* BaTiS3 (Pnma): r²SCAN hole effective mass along [100] 0.93 m_e, hole effective mass along c 0.98 m_e, effective hole mass parallel to b 1.8 m_e
* CaAl2Si2-type BaCd2As2 (P-3m1): r2SCAN+rVV10 valence-band hole effective mass within the ab plane 0.29 m_e, hole effective mass along c 0.61 m_e
* Sr4Tc3O10 (I4/mmm): r²SCAN valence-band hole effective mass within the ab plane 1.1 m_e
* Sn3O4 (Pbam): r²SCAN hole effective mass along c 0.57 m_e, effective hole mass parallel to b 1.0 m_e, hole effective mass along [100] 1.5 m_e
* Bi3O4Br (Pnna): r²SCAN hole effective mass along c 3.0 m_e, hole effective mass along [100] 3.6 m_e, effective hole mass parallel to b 30 m_e
* C11H13Br2N3Ni (P-1): r2SCAN+rVV10 effective mass of holes at an angle of 17° to [101] 36 m_e
* PmP3O9 (Cc): r²SCAN m* of holes at 2° from the c-axis 4.7 m_e, effective mass of holes at 2° to the bc-plane normal 12 m_e, effective hole mass parallel to b 23 m_e
* CsAgYCl5 (C2/c): r2SCAN+rVV10 effective mass of holes at 4° to the bc-plane normal 1.8 m_e, effective hole mass parallel to b 2.8 m_e, m* of holes at 4° from the c-axis 4.1 m_e
* Tl2US4 (Pbam): r2SCAN+rVV10 hole effective mass along [100] 0.86 m_e, effective hole mass parallel to b 1.1 m_e, hole effective mass along c 1.2 m_e
* Tl3Mg2NiF9 (P-3m1): r2SCAN+U valence-band hole effective mass within the ab plane 1.9 m_e, hole effective mass along c 1.9 m_e
* BaY2O4 (Pnma): r²SCAN hole effective mass along c 2.6 m_e, effective hole mass parallel to b 2.8 m_e, hole effective mass along [100] 4.9 m_e
* Sr2EuTaO6 (R-3): r²SCAN valence-band hole effective mass within the ab plane 4.7 m_e, hole effective mass along c 5.3 m_e
* NaMgCrF6 (P-31c): r2SCAN+U valence-band hole effective mass within the ab plane 34 m_e, hole effective mass along c 38 m_e
* AgSbS2 (Pnma): r²SCAN hole effective mass along c 1.2 m_e, effective hole mass parallel to b 1.9 m_e, hole effective mass along [100] 4.8 m_e
* ZnInMoF6 (P312): r2SCAN+U valence-band hole effective mass within the ab plane 2.4 m_e, hole effective mass along c 2.3 m_e
* BaCuO2Cl (Cmcm): r²SCAN hole effective mass along c 1.2 m_e, hole effective mass along [100] 3.4 m_e, effective hole mass parallel to b 14 m_e